With CHGNet 0.3.0 (machine-learned potential), we obtain for Hg$_{2}$Cu$_{4}$SiGeS$_{8}$ in Pm, monoclinic ([100] axis strained uniaxially by -0.5%) a volume of 20 Å³/atom.